| Crystal | Space group | Theory | G [GPa] | Modulus of elasticity [GPa] | measured |
|---|---|---|---|---|---|
| inverse spinel MgAl2O4 | P4_122 | DFT (r2SCAN) | 132 | 328 | MgAl2O4 (Fd-3m): Young's modulus 260 GPa (ceramic); MgAl2O4 (spinel, Fd-3m): shear modulus 110 GPa (298 K) |
| monoclinic Gd2MoO6 | - | DFT (r2SCAN) | 55 | 142 | - |
| monoclinic FeRh15O24 | Pc | r²SCAN+U | 119 | 309 | - |
| orthorhombic GaHf2SbO8 | Immm | DFT (r2SCAN) | 106 | 274 | - |
| triclinic Ni4TaNb3Sb4O24 | P1 | r²SCAN+U | 79 | 205 | - |
| LaNbO4 | C2/c | DFT (r2SCAN) | 33 | 91 | - |
| V12Co2GaSi | Fm-3 | DFT (r2SCAN) | 104 | 266 | - |
| IrPdIn2 | P4/mmm | r²SCAN+rVV10 | 61.4 | 164 | - |
| rhombohedral Cs4MgBi2 | R-3m | DFT (r2SCAN) | 4 | 10 | - |
| triclinic Si16BC14N | P1 | DFT (r2SCAN) | 196 | 453 | - |
| orthorhombic RbWSbO6 | Ima2 | DFT (r2SCAN) | 73 | 178 | - |
| Cd2Si2AsP3 | C2 | DFT (r2SCAN) | 40 | 104 | - |
| tetragonal Ta7Mo2Ga3 | P4_2/mmc | DFT (r2SCAN) | 59 | 162 | - |
| Cs2AlTiO3N | R3 | DFT (r2SCAN) | 36 | 91 | - |
| trigonal Ra6BaIr2Te2 | P-3m1 | r²SCAN+rVV10 | 7 | 19 | - |
| rhombohedral V2Be3Si | R-3m | DFT (r2SCAN) | 183 | 414 | - |